## B2SbP (space group P-4m2)
GGA-PBE results
energy of mixing from BP and BSb in the F-43m structure: 140.6 meV/atom